DFT results

compound	case	functional	remark	Ga-As Wiberg bond order (bond to the leaving group)	intrinsic atomic orbital charge on the central Ga [e]	intrinsic atomic orbital charge on the leaving As [e]
the second transition state in the aqueous oxidation of the Ga-As bond of Ga(OH)2(H2O)-AsH2 (a cluster model of GaAs) by H2O2	6 further explicit waters, etchant at 1 mol/L, multistep oxidation; at this point: As-O forms, Ga-As breaks, O-O breaks and H transfer	ωB97M-V/SMD//B3LYP-D4	probably too high, as this functional overestimates saddles with a long O-O bond	0.65	1.13	-0.11
TS2 (Ga(OH)2(H2O)-AsH2 + HF, Ga–As cleavage, GaAs cluster model, aq.)	4 further explicit waters, etchant at 1 mol/L, a path on which the metal first binds the new group; at this point: H transfer	ωB97M-V/SMD//B3LYP-D4	-	0.80	1.19	0.15